First-principles data

DFT-PBEsol predicts that trigonal LiIrO2 (#164) has a mean electron effective mass of 0.76 m_e.

mBEEF gives Mg2HgZnTeSe3 (Pmm2) a mean electron effective mass of 0.16 m_e.

DFT (r2SCAN) gives rhombohedral Na2CaGeCl6 (#146) (at 0.5 GPa) (remark: without LO-TO splitting) a highest zone-center phonon frequency of 245 cm-1.

optB88-vdW gives SrRu2GeP (I4mm) a volume of 18.7 Å³/atom.

DFT (r2SCAN) gives hexagonal RbAgTe (#187) a mean electron effective mass of 0.10 m_e.

DFT (r2SCAN) gives monoclinic ZnCd2HgS3Se (#6) a hole mass (harmonic mean over directions) of 0.295 m_e, a highest zone-centre vibration of the computed cell of 294.9 cm⁻¹ and an energy of mixing from Cd3HgS3Se and Zn3HgS3Se in the Pm structure of 10.09 meV/atom.

DFT-PBEsol predicts that trigonal W4V2CN5 (#156) has a formation energy of -0.52 eV/atom.

DFT (r2SCAN) predicts that Ta2TiC3 (Immm) has a volume of 10.8 Å³/atom.

hybrid DFT (HSE06) predicts that tetragonal V4CoZn (#123) (remark: doubtful: the reference from which the result counts may be unsound) has a formation energy of 0.06 eV/atom.

DFT-PBEsol predicts that tetragonal Cs2GeF2Cl4 (#139) (at 3 GPa) has a volume of 23.4 Å³/atom.

SOGGA gives orthorhombic LaCeIr2Ga6 (#38) (+2% biaxial strain in the (001) plane, other dimensions held) a density of states within about 0.2 eV of the Fermi level of 1.015 states/eV per atom, an energy relative to the unstrained cell of 9.403 meV/atom and a mean in-plane stress, positive in tension of 3.826 GPa.

PET-OMAD-S (machine-learned potential) gives tetragonal InGa4As5 (#82) (remark: without LO-TO splitting) a highest zone-center phonon frequency of 253 cm-1.

PET-OMat-S (machine-learned potential) gives tetragonal SiSe2 (#122) (+2.4% biaxial strain in the (001) plane) an energy relative to the unstrained cell of 1.738 meV/atom and a mean in-plane stress, positive in tension of 0.405 GPa.

hybrid DFT (HSE06) gives InGa3Al2As6 (Cm) (remark: without LO-TO splitting) a highest zone-center phonon frequency of 365 cm-1.

DFT (LDA) predicts that monoclinic Ca2SnGeTe4 (#10) has a transverse speed of sound in a polycrystal of 2.340 km/s and an elastic Debye temperature of 249.8 K.

TPSS predicts that Mg2ZnNi (P4/mmm) has a density of states within about 0.2 eV of the Fermi level of 0.396 states/eV per atom.

N12 predicts that monoclinic Ca3NbVO8 (#8) (remark: doubtful: the cell and its end members may not have kept one structure) has an energy of mixing from Ca3V2O8 and Ca3Nb2O8 in the C2/m structure of 9.686 meV/atom.

rSCAN predicts that trigonal HfTa4NbC6 (#156) has a volume of 11.3 Å³/atom.

rVV10 gives monoclinic Zr3TiP2Te4 (#6) a volume of 25.0 Å³/atom.

DFT (r2SCAN) predicts that ZnTiPt6 (P4/mmm) has a phonon-limited resistivity at 300 K of 19.8 μΩ cm.

PBEsol+DMFT predicts that tetragonal YNi2GeAs (#107) has a calculated band gap of 0.00 eV.

HSEsol gives tetragonal MgCd3Te4 (#121) a calculated band gap of 1.95 eV.

r2SCAN+rVV10 gives orthorhombic Mg2Zn2S3Te (#38) (at 4 GPa) a volume of 21.8 Å³/atom.

DFT-PBEsol predicts that monoclinic InGaBAlP4 (#6) (-1.2% uniaxial strain along [001]) has a calculated band gap of 0.51 eV.